## GaBP$_{2}$ [R3m], +1.8% shear strain between [0001] and [1-100]
PET-OMAD-S (machine-learned potential) results
strain-induced change in total energy: 0.874 meV per atom
shearing stress: 1.027 GPa

## BeZnSeTe [P3m1], -0.5% biaxial strain in the (0001) plane
optB86b-vdW+U results
strain-induced change in total energy: 0.468 meV per atom
⟨σ$_{∥}$⟩ (tension positive): -0.674 GPa

## graphite (C) [P63/mmc], -0.5% biaxial strain in the (0001) plane
r²SCAN+rVV10 results
strain-induced change in total energy: 1.876 meV per atom
⟨σ$_{∥}$⟩ (tension positive): -6.641 GPa

## GaAs, +2.4% uniaxial strain along [110]
PET-OMAD-S (machine-learned potential) results
strain-induced change in total energy: 3.836 meV per atom
σ (uniaxial, tension positive): 2.211 GPa